Simulation summary

According to r2SCAN+SOC, a zinc dopant on an indium site (Zn_In) (3-fold site) in In₅Ba₃ in P6₃/mmc, hexagonal (on 1 of 20 sublattice sites) has a density of states within about 0.4 eV of the Fermi level of 0.478 states/eV per atom.